Calculated properties

| Crystal | Case | Functional | Remark | Core-level C 1s binding-energy shift (relative to C bonded to 2 C and Si in gaseous SiPh(OMe)3) [eV] |
|---|---|---|---|---|
| α-cristobalite SiO2(101) surface with 4.9 single silanol groups per nm² | C atom (in a molecule with no bond to the surface; bonded to 2 C and Si) of intact adsorbed SiPh(OMe)3, coverage 0.61 per nm² | PBEsol ΔSCF on r2SCAN+rVV10 geometries | not checked against measurements | 0.74 |